crystal  space group  system  functional  remark  result
Si DB with Si_2O backbonding near the SiO$_{2}$/Si(001) interface  -  1.2 Å into the Si from interface 1, total charge 0, reaction: Si• + H2O → Si-OH + H  RPBE  one path at one site in one model; the released atom ends up bonded, not free; an end point may not be fully relaxed; more than one step, with one saddle converged; not checked against measurements  apparent activation energy relative to the separated neutral dangling bond and gas-phase H$_{2}$O 0.77 eV
TiAl$_{3}$  I4/mmm  F trapped at a vacancy of Ti, F neighboring 3 Al, incl. Ti vacancy formation, μ_F from HF with H$_{2}$ as product, μ_Ti from pure Ti  DFT-r2SCAN  not checked against measurements  dissolution energy neglecting zero-point vibrations 2.51 eV; solution energy E$_{sol}$ including zero-point energy 2.44 eV
amorphous InGaZnO_x (In/Ga/Zn molar ratio 5/1/6)  -  O atom (bonded to 3 In and 1 Zn at 1.98 to 2.28 Å), defect-free, melt-quenched sample 3  r2SCAN with semicore states  such values missed their lab check; a learned potential made the glass  ¹⁷O QCC (C_Q) 2.99 MHz
aqueous cleavage of the Si-N bond of SiF3-NHSiH3 (a cluster model of silicon nitride) by NH2OH (by its O)  -  3 additional explicit H₂O, etchant at 1 mol L⁻¹, associative reaction path  PBE0-D3(BJ)/SMD//B3LYP-D4  this method missed its lab check  Gibbs energy change ΔG for forming the prereaction complex from the separated reactants at 25 °C 24.3 kJ/mol; Gibbs free energy at 25 °C of adduct intermediate Int1 referenced to the infinitely separated reactants 19.4 kJ/mol; TS2 free energy referenced to the free reactants (H-transfer step, T = 25 °C) 24.1 kJ/mol; G(INT2, adduct) − G(separated reactants) at 25 °C -15.9 kJ/mol; Gibbs free energy of TS3 (Si-O bond formation) relative to the separated reactants at 25 °C 26.3 kJ/mol; G$_{rel}$ of the 3rd intermediate (adduct, T = 25 °C, zero at isolated reactants) 14.6 kJ/mol
amorphous In-Ga-Zn oxide (In:Ga:Zn = 2:1:1)  -  O atom (bonded to 2 In and 1 Zn; to 2 In and 2 Zn without the defect; 3.30 Å from the defect) at an O vacancy holding one H (charge -1; as H on metal; the missing O was bonded to 4 In; nearest metals In at 1.9 Å, In at 2.4 Å, In at 2.7 Å, In at 2.9 Å and In at 3.5 Å)  DFT-r2SCAN  such values missed their lab check; a learned potential made the glass; it may ionize in a larger cell; metals trap two of the electrons, and in HSE06 such forms are almost never as stable as charge +1  ¹⁷O QCC (C_Q) 4.44 MHz; quadrupole asymmetry parameter η 0.72
amorphous InGaZnO_x (In/Ga/Zn molar ratio 1/2/1)  -  In atom (bonded to 5 O at 2.08 to 2.28 Å), defect-free, melt-quenched sample 1  r2SCAN with semicore states  such values missed their lab check, which had only other elements; a learned potential made the glass  ¹¹⁵In NMR quadrupolar coupling parameter C_Q 241 MHz
CuAu-I Ga$_{0.5}$Al$_{0.5}$As  -  point defect Li$_\text{i}$, ordered alloy, chemical potentials referenced to the elemental phases  rev-vdW-DF2 with HSE06 band edges  a lower state may be missing; not checked against measurements  formation energy for E$_{F}$ in the middle of the band gap -0.34 eV; thermodynamically stable charge state at E$_{F}$ = E$_{VBM}$ + E$_{g}$/2 1 e
Si  -  Se$_\text{Si}$-V$_\text{Si}$ associate, charge -1, spin 1/2, about Cs symmetry, nucleus: Si with 4 Si at 2.36 Å, 4.08 Å from the atom with the most spin, mean of 2 alike  DD-PBE0 on HSE06 geometries  sensitive to the k-mesh; the isotropic part lacks core polarization  ²⁹Si isotropic hyperfine coupling constant -15.9 MHz; A$_{dip}$(²⁹Si) (A∥ = A$_{iso}$ + 2A_dip) -2.01 MHz
amorphous InGaZnO_x (In/Ga/Zn molar ratio 2/1/2)  -  O atom (bonded to 3 In and 1 Zn; 3.23 Å from the defect) at an O vacancy (charge +2; the missing O was bonded to 3 In; nearest metals In at 2.2 Å, In at 2.9 Å, In at 3.0 Å, Zn at 3.1 Å and Ga at 3.6 Å)  HSE06 on r2SCAN geometries  such values missed their lab check; a learned potential made the glass  ¹⁷O QCC (C_Q) -2.16 MHz
adatom of silicon on the (10$\bar{1}$0)-oriented ruthenium surface  -  lowest-energy site at a coverage of 1.4 Si/nm²  rev-vdW-DF2  -  Si vibrational frequency (lowest of three modes, frozen lattice) 145 cm⁻¹; Si vibrational frequency (second highest of three modes, frozen lattice) 230 cm⁻¹; Si vib. freq. (fixed host, max. of 3 modes) 309 cm⁻¹
GaN (wurtzite), Mg content 25% and Ge content 25% of cation sites  -  unstressed, disorder represented by a single Ga$_{24}$Mg$_{12}$Ge$_{12}$N$_{48}$ quasirandom cell  DFT-PBEsol  not checked against measurements  electromechanical coupling coefficient k_t² 2.7 %
gas-phase reaction Rh(acac) + CH$_{3}$OH → RhH(CH$_{3}$O)(acac)  -  acac: acetylacetonate  ωB97X-D3(BJ)  a ground state's spin is unsure  activation entropy ΔS‡ at 298 K and 1 bar (triplet pathway, relative to isolated reactants) -154.5 J/(mol K); vibrational zero-point energy of the triplet transition state relative to that of the isolated reactants -10.1 kJ/mol